Computed values

| Crystal | Space group | Method | Slope of ln(magnetic moment) vs. ln(volume) | Bulk modulus (K) [GPa] |
|---|---|---|---|---|
| Zr$_2$VPtN | P4/mmm | r2SCAN | 1.03 | 192 |
| La3Y2Bi3 | P63/mcm | r2SCAN+rVV10 | 4.34 | 53.4 |
| monoclinic double perovskite Sr$_2$NiTeO$_6$ | - | r2SCAN+U | 0.02 | 143 |
| SrMnRuAs2 | I-4m2 | r2SCAN | 0.54 | 71.7 |
| TiW | P2$_1$/m | r2SCAN | 5.13 | 188 |
| V$_4$Zn$_5$ | I4/mmm | r2SCAN | 8.36 | 115 |
| YVOSe2 | C2/m | r2SCAN | 0.20 | 78.8 |
| Ni$_5$MnO$_4$(BO$_3$)$_2$ | Pmc2$_1$ | r2SCAN+U | 0.26 | 188 |
| Ca$_3$Cr$_3$N$_5$ | P$\bar{1}$ | r2SCAN | 1.11 | 111 |
| Zr$_2$Co$_3$Pt | R$\bar{3}$m | r2SCAN | 1.27 | 165 |
| Sc6MnIn2 | P-62m | r2SCAN | 0.52 | 66.0 |
| TiPdAg2 | P4mm | r2SCAN | 1.05 | 120 |